Calculated properties

At the PBEsol level, Ag diffusion along the (11-21)[1-100] symmetric tilt grain boundary in hcp Ru (remark: the same calculation in r2SCAN missed its lab check) shows a ΔE for moving the solute from its most stable bulk Ru site to the segregation site (negative = downhill) of -0.47 eV.